Calculated properties

the aqueous cleavage of the Zr-O bond of Zr(OH)3-OZr(OH)3 (a cluster model of ZrO2) by water (3 further explicit waters, in pure water, hydrolysis) was studied in PBE0-D3(BJ)/SMD//B3LYP-D4 (remark: this method missed its lab check; the change with temperature is unreliable; the metal has fewer neighbors than in many solids, so may react far more easily than its film; the metal may hold too few waters; ωB97M-V's barriers on metals are below measured ones; forms with a further bridge, which can be much lower, were left out), where its lg(k/s⁻¹) per bond from Eyring theory in pure H2O at 80 °C equals 5.9 and its lg(k/s⁻¹) per bond from Eyring theory in pure H2O at 160 °C equals 7.0.

Within LC-ωPBE-D3(BJ)/SMD//B3LYP-D4, the breaking of the Ga-O bond in a cluster model of Ga<sub>2</sub>O<sub>3</sub>, Ga(OH)F(H<sub>2</sub>O)-OGa(OH)<sub>2</sub>(H<sub>2</sub>O), on reaction with H<sub>3</sub>PO<sub>4</sub> in the aqueous phase (3 additional explicit waters, etchant concentration 1 mol/L, via initial coordination of the entering group to the metal) (remark: this method missed its lab check; the change with temperature is unreliable; the metal has fewer neighbors than in many solids, so may react far more easily than its film; the metal may hold too few waters; ωB97M-V's barriers on metals are below measured ones; forms with a further bridge, which can be much lower, were left out) is found to have a log10 k (Eyring, per bond, k in s⁻¹, 80 °C, 1 M etchant) of 4.9 and a log10 k (Eyring, per bond, k in s⁻¹, 160 °C, 1 M etchant) of 6.3.

the reaction of Si(OH)<sub>3</sub>-PH<sub>2</sub> (a cluster model of phosphorus-doped silicon) with water in aqueous solution that cleaves the Si-P bond (neat H₂O, associative path, 3 added explicit H₂O) was studied in PBE0-D3(BJ)/SMD//B3LYP-D4 (remark: this method missed its lab check; the change with temperature is unreliable), where its lg(k/s⁻¹) per bond from Eyring theory in pure H2O at 80 °C equals -1.0 and its lg(k/s⁻¹) per bond from Eyring theory in pure H2O at 160 °C equals -0.2.

Within ωB97M-V/C-PCM//B3LYP-D4, the aqueous-phase peracetic acid oxidation of the Si-Ge bond in a SiF<sub>3</sub>-Ge(GeH<sub>3</sub>)<sub>3</sub> cluster representing SiGe (stepwise oxidation mechanism, 3 additional explicit waters, etchant concentration 1 mol/L) (remark: this method missed its lab check; the change with temperature is unreliable; ωB97M-V's barriers for Ge and SiGe are far above those from measured etch rates) is found to have a log10 k (Eyring, per bond, k in s⁻¹, 80 °C, 1 M etchant) of 0.6.

the wet-etch reaction in which aqueous F⁻ breaks the Ge-H bond of a GeH<sub>2</sub>(SiH<sub>3</sub>)-H cluster modeling SiGe (with 3 extra water molecules treated explicitly, 1 mol L⁻¹ etchant, direct pathway involving no adduct) was studied in LC-ωPBE-D3(BJ)/SMD//B3LYP-D4 (remark: this method missed its lab check; the change with temperature is unreliable; ωB97M-V's barriers for Ge and SiGe are far above those from measured etch rates), where its log10 k (Eyring, per bond, k in s⁻¹, 80 °C, 1 M etchant) equals -14.3.

the aqueous cleavage of the Hf-O bond of Hf(OH)F2-OHf(OH)3 (a cluster model of HfO2) by HCl (3 further explicit waters, etchant at 1 mol/L, its parts already together, a path on which the metal first binds the new group) was studied in r2SCAN-D4/SMD//B3LYP-D4 (remark: this method missed its lab check; the change with temperature is unreliable; the metal has fewer neighbors than in many solids, so may react far more easily than its film; the metal may hold too few waters; ωB97M-V's barriers on metals are below measured ones; forms with a further bridge, which can be much lower, were left out), where its per-bond log10 TST rate (rate in s⁻¹) for 1 M preassociated etchant at T = 80 °C equals 3.7.

the aqueous oxidation of the Si-H bond of Si(SiH3)(OH)2-H (a cluster model of silicon) by ClO⁻ (3 further explicit waters, etchant at 1 mol/L, multistep oxidation) was studied in r2SCAN-D4/SMD//B3LYP-D4 (remark: this method missed its lab check; the change with temperature is unreliable; only the oxidant's O transfer was searched, and its Cl transfer may be much faster), where its log10 k (Eyring, per bond, k in s⁻¹, 80 °C, 1 M etchant) equals 7.2.

Within r2SCAN-D4/SMD//B3LYP-D4, the breaking of the Mo-O bond in a cluster model of MoO<sub>3</sub>, MoO<sub>2</sub>(OH)-OMoO<sub>2</sub>OH, on reaction with HCl in the aqueous phase (3 additional explicit water molecules, 1 M preassociated etchant, incoming ligand binds to the metal first) (remark: this method missed its lab check; the change with temperature is unreliable; the metal has fewer neighbors than in many solids, so may react far more easily than its film; the metal may hold too few waters; ωB97M-V's barriers on metals are below measured ones; forms with a further bridge, which can be much lower, were left out) is found to have a per-bond log10 TST rate (rate in s⁻¹) for 1 M preassociated etchant at T = 80 °C of 7.7.

Within ωB97M-V/C-PCM//B3LYP-D4, the HF-induced splitting of the Si–N bond in a water-solvated silicon nitride cluster (Si(NH<sub>2</sub>)<sub>2</sub>(OH)-NHSiH<sub>3</sub>) (extra explicit waters: 2, etchant: 1 M, mechanism: associative) (remark: this method missed its lab check; the change with temperature is unreliable; probably overstates the barrier, as another protonated group would leave first; a deeper minimum may come first, from which it would be higher; ωB97M-V's Si-N barriers are far below those from measured etch rates) is found to have a log10 k (Eyring, per bond, k in s⁻¹, 80 °C, 1 M etchant) of 4.0.

Within ωB97M-V/C-PCM//B3LYP-D4, GeH(OH)<sub>2</sub>–SiH<sub>3</sub> + H2O (aqueous Ge–Si cleavage assisted by H<sub>3</sub>PO<sub>4</sub>, SiGe cluster model) (with 3 extra water molecules treated explicitly, 1 mol L⁻¹ etchant, direct pathway involving no adduct) (remark: this method missed its lab check; the change with temperature is unreliable; ωB97M-V's barriers for Ge and SiGe are far above those from measured etch rates) is found to have a log10 k (Eyring, per bond, k in s⁻¹, 80 °C, 1 M etchant) of -15.6 and a log10 k (Eyring, per bond, k in s⁻¹, 160 °C, 1 M etchant) of -12.3.

Within ωB97M-V/C-PCM//B3LYP-D4, the breaking of the Si-O bond in a cluster model of SiO<sub>2</sub>, Si(OH)<sub>3</sub>-OSi(OH)<sub>3</sub>, on reaction with H<sub>3</sub>PO<sub>4</sub> in the aqueous phase (no extra explicit waters, [etchant] = 1 mol/L, by an associative mechanism) (remark: this method missed its lab check; the change with temperature is unreliable) is found to have a log10 k (Eyring, per bond, k in s⁻¹, 80 °C, 1 M etchant) of 1.2 and a log10 k (Eyring, per bond, k in s⁻¹, 160 °C, 1 M etchant) of 1.5.

Within LC-ωPBE-D3(BJ)/SMD//B3LYP-D4, the aqueous cleavage, by acid hydrolysis with H<sub>3</sub>O⁺, of the Y-O bond of Y(OH)<sub>2</sub>(H<sub>2</sub>O)-OSi(OH)<sub>3</sub> in a cluster model of yttrium silicate (with 3 extra water molecules treated explicitly, 1 mol L⁻¹ etchant, via hydrolysis) (remark: this method missed its lab check; the change with temperature is unreliable; the metal has fewer neighbors than in many solids, so may react far more easily than its film; the metal may hold too few waters; ωB97M-V's barriers on metals are below measured ones; forms with a further bridge, which can be much lower, were left out) is found to have a log10 k (Eyring, per bond, k in s⁻¹, 80 °C, 1 M etchant) of 5.9 and a log10 k (Eyring, per bond, k in s⁻¹, 160 °C, 1 M etchant) of 7.0.

the breaking of the Sn-O bond in a cluster model of SnO<sub>2</sub>, Sn(OH)<sub>3</sub>-OSn(OH)<sub>3</sub>, on reaction with H<sub>3</sub>PO<sub>4</sub> in the aqueous phase (3 additional explicit waters, etchant concentration 1 mol/L, via initial coordination of the entering group to the metal) was studied in PBE0-D3(BJ)/SMD//B3LYP-D4 (remark: this method missed its lab check; the change with temperature is unreliable; the metal has fewer neighbors than in many solids, so may react far more easily than its film; the metal may hold too few waters; ωB97M-V's barriers on metals are below measured ones; forms with a further bridge, which can be much lower, were left out), where its log10 k (Eyring, per bond, k in s⁻¹, 80 °C, 1 M etchant) equals 6.8.

F⁻ attack on B(OH)<sub>2</sub>–OSi(OH)<sub>3</sub> with B–O bond rupture in water (molecular model of borosilicate glass) (no extra explicit waters, [etchant] = 1 mol/L, by an associative mechanism) was studied in r2SCAN-D4/SMD//B3LYP-D4 (remark: this method missed its lab check; the change with temperature is unreliable; with so few waters the barrier may be far off), where its log10 k (Eyring, per bond, k in s⁻¹, 80 °C, 1 M etchant) equals 1.0.

Within PBE0-D3(BJ)/SMD//B3LYP-D4, the breaking of the Si-O bond in a cluster model of SiO<sub>2</sub>, Si(OH)F<sub>2</sub>-OSiH<sub>3</sub>, on reaction with HF in the aqueous phase (no extra explicit waters, [etchant] = 1 mol/L, by an associative mechanism) (remark: this method missed its lab check; the change with temperature is unreliable) is found to have a log10 k (Eyring, per bond, k in s⁻¹, 80 °C, 1 M etchant) of -2.3.

Within r2SCAN-D4/SMD//B3LYP-D4, the aqueous cleavage of the Ge-Ge bond of GeH2(GeH3)-GeH3 (a cluster model of germanium) by HF2⁻ (6 further explicit waters, etchant at 1 mol/L, direct path with no adduct) (remark: this method missed its lab check; the change with temperature is unreliable; rough, as its top isn't a saddle; ωB97M-V's barriers for Ge and SiGe are far above those from measured etch rates) is found to have a log10 k (Eyring, per bond, k in s⁻¹, 80 °C, 1 M etchant) of -11.3.

the breaking of the Si-O bond in a cluster model of SiO<sub>2</sub>, Si(OH)<sub>3</sub>-OSiH<sub>3</sub>, on reaction with H<sub>3</sub>PO<sub>4</sub> in the aqueous phase (extra explicit waters: 2, etchant: 1 M, mechanism: associative) was studied in LC-ωPBE-D3(BJ)/SMD//B3LYP-D4 (remark: this method missed its lab check; the change with temperature is unreliable), where its log10 k (Eyring, per bond, k in s⁻¹, 80 °C, 1 M etchant) equals 2.3 and its log10 k (Eyring, per bond, k in s⁻¹, 160 °C, 1 M etchant) equals 2.3.

the aqueous cleavage of the Si-O bond of Si-OH at a corner of the cage Si4O6, whose other corners bear H (a cluster model of SiO2) by HF (extra explicit waters: 3, etchant: 1 M, mechanism: associative) was studied in LC-ωPBE-D3(BJ)/SMD//B3LYP-D4 (remark: this method missed its lab check; the change with temperature is unreliable), where its log10 k (Eyring, per bond, k in s⁻¹, 80 °C, 1 M etchant) equals 4.5.

Within ωB97M-V/C-PCM//B3LYP-D4, HF-induced Si–Si bond scission in the silicon model cluster SiH<sub>2</sub>(SiH<sub>3</sub>)–SiH<sub>3</sub> in the aqueous phase (with 4 extra water molecules treated explicitly, 1 mol L⁻¹ etchant, direct pathway involving no adduct) (remark: this method missed its lab check; the change with temperature is unreliable) is found to have a log10 k (Eyring, per bond, k in s⁻¹, 80 °C, 1 M etchant) of -5.9.

HF attack on SiH<sub>2</sub>(OH)-H with Si–H cleavage in water (extra explicit waters: 3, etchant: 1 M, mechanism: associative) was studied in DLPNO-CCSD(T)/CBS//B3LYP-D4 plus ωB97M-V/SMD solvation (remark: this method missed its lab check; the change with temperature is unreliable), where its log10 k (Eyring, per bond, k in s⁻¹, 80 °C, 1 M etchant) equals 1.2.

Within LC-ωPBE-D3(BJ)/SMD//B3LYP-D4, HF-induced Si–Si bond scission in the silicon model cluster Si(SiH<sub>3</sub>)(OH)<sub>2</sub>–SiH<sub>3</sub> in the aqueous phase (associative path, 1 extra explicit water, 1 M etchant) (remark: this method missed its lab check; the change with temperature is unreliable) is found to have a log10 k (Eyring, per bond, k in s⁻¹, 80 °C, 1 M etchant) of -4.3.

Within LC-ωPBE-D3(BJ)/SMD//B3LYP-D4, the OH⁻/N(CH<sub>3</sub>)<sub>4</sub>⁺ etching of the Ge-H bond of the GeH<sub>2</sub>(SiH<sub>3</sub>)-H cluster (model for SiGe) in water (3 additional explicit water molecules, 1 M preassociated etchant, direct pathway without adduct formation) (remark: this method missed its lab check; the change with temperature is unreliable; rough, as its top isn't a saddle; ωB97M-V's barriers for Ge and SiGe are far above those from measured etch rates) is found to have a per-bond log10 TST rate (rate in s⁻¹) for 1 M preassociated etchant at T = 80 °C of -6.0.

H<sub>2</sub>PO<sub>4</sub>⁻-induced Si–O scission of Si(NH<sub>2</sub>)<sub>3</sub>-OSiH<sub>3</sub> (SiON cluster model) in water (extra explicit waters: 3, etchant: 1 M, mechanism: associative) was studied in r2SCAN-D4/SMD//B3LYP-D4 (remark: this method missed its lab check; the change with temperature is unreliable; probably overstates the barrier, as another protonated group would leave first), where its log10 k (Eyring, per bond, k in s⁻¹, 80 °C, 1 M etchant) equals -1.3 and its log10 k (Eyring, per bond, k in s⁻¹, 160 °C, 1 M etchant) equals 1.5.

the aqueous cleavage of the Ga-O bond of Ga(OH)2(H2O)-OGa(OH)2(H2O) (a cluster model of Ga2O3) by F⁻ (3 further explicit waters, etchant at 1 mol/L, a path on which the metal first binds the new group) was studied in PBE0-D3(BJ)/SMD//B3LYP-D4 (remark: this method missed its lab check; the change with temperature is unreliable; the metal has fewer neighbors than in many solids, so may react far more easily than its film; the metal may hold too few waters; ωB97M-V's barriers on metals are below measured ones; forms with a further bridge, which can be much lower, were left out), where its log10 k (Eyring, per bond, k in s⁻¹, 80 °C, 1 M etchant) equals 6.8.